| compound | system | method | remark | (-/0) defect level below the bottom of the conduction band [eV] | (2-/-) defect level below the bottom of the conduction band [eV] | (-/0) defect level above the top of the valence band [eV] | (2-/-) defect level above the top of the valence band [eV] |
|---|---|---|---|---|---|---|---|
| oxygen interstitial (O_i) in amorphous Ga-Zn oxide with Ga:Zn = 2:1 | site where it relaxes to a peroxide ion in the 0 charge state, with one O coordinated to Ga at 2.04 and 2.21 Å and the other to Zn at 1.94 Å and Ga at 2.03 Å | r2SCAN | a learned potential made the glass; not checked against measurements, and a related check on crystals missed; a single hole may be bound too weakly; one site in one model | 1.40 | 1.56 | 0.69 | 0.53 |